Simulation summary

Within HSE06 on r2SCAN geometries, an O atom (bonded to 1 In and 3 Zn; 2.87 Å from the defect) at interstitial H (charge -1; as H on metal; nearest metals Zn at 1.6 Å, In at 1.8 Å, Ga at 2.5 Å, Zn at 3.0 Å and In at 3.2 Å) in a-InGaZnO4 model prepared by cooling at 270 K/ps (remark: such values missed their lab check; a learned potential made the glass; usually not the lowest form at this charge) is found to have a quadrupole coupling C_Q of ¹⁷O of 1.42 MHz.